DFT results

| formula | space group | theory | remark | alloy formation enthalpy from the C2/m parent compounds Au7Ag3 and Au7Cd3 [meV per atom] |
|---|---|---|---|---|
| monoclinic Au7Cd2Ag | Cm | vdW-DF | doubtful: it includes the strain energy of another functional's geometry | -7.453 |
| Au7CdAg2 | C2/m | r2SCAN+rVV10 | doubtful: it includes the strain energy of another functional's geometry | -7.505 |